Simulation summary

With DFT (LDA), we obtain for CsTlK2I4 (cesium thallium potassium iodide) [No. 10] a lowest optical phonon at the zone centre (negative if imaginary) of 20.32 cm⁻¹. Calculations on ZrPtNiGa [P-6m2] with PET-OMat-S (machine-learned potential) yield a lowest optical phonon at the zone centre (negative if imaginary) of 71.95 cm⁻¹. With EAM (force field), we obtain for intermetallic TaPt2 [No. 71] (at p = 12 GPa) a lowest optical phonon at the zone centre (negative if imaginary) of 80.77 cm⁻¹. With vdW-DF3-opt2, we obtain for CaSn2S3 (calcium tin sulfide) [No. 139] a lowest optical phonon at the zone centre (negative if imaginary) of 33.98 cm⁻¹. With PET-OMAD-S (machine-learned potential), we obtain for ordered In0.8Ga0.2P0.6Sb0.4 [No. 160] (biaxially strained by +0.8% in the (11-20) plane) a lowest optical phonon at the zone centre (negative if imaginary) of 25.54 cm⁻¹. Calculations on NbSe2Br2 [No. 12] (using the NbSe2I2 cell parameters) with HSE06+D3 yield a lowest optical phonon at the zone centre (negative if imaginary) of 40.64 cm⁻¹. With DFT-r2SCAN, we obtain for intermetallic PtAu5 [No. 12] (at p = 4 GPa) a lowest optical phonon at the zone centre (negative if imaginary) of 61.60 cm⁻¹. With MACE-MPA-0 (machine-learned potential), we obtain for intermetallic Hf2PtAu [No. 65] a lowest optical phonon at the zone centre (negative if imaginary) of -61.40 cm⁻¹. With DFT-PBEsol, we obtain for SrLi2SiTe4 [No. 121] (biaxially strained by +1.6% in the (001) plane) a lowest optical phonon at the zone centre (negative if imaginary) of 47.41 cm⁻¹. With MACE-MPA-0 (machine-learned potential), we obtain for intermetallic MnCo5Ni2 [No. 139] a lowest optical phonon at the zone centre (negative if imaginary) of 98.39 cm⁻¹. Calculations on ZrV2B2 [I4/mmm] with DFT-PBEsol yield a lowest optical phonon at the zone centre (negative if imaginary) of 215.8 cm⁻¹, a resistivity from phonons at 300 K (in the basal plane) of 11.53 μΩ cm, a resistivity from phonons at 300 K (along c) of 15.11 μΩ cm, an electron-phonon coupling constant λ of 0.329 and an electrons' mean free path at 300 K of 8.572 nm. With DFT-r2SCAN, we obtain for ordered GaAs0.8Sb0.2 [No. 119] (using the In5As4Sb cell parameters) a lowest optical phonon at the zone centre (negative if imaginary) of 49.54 cm⁻¹.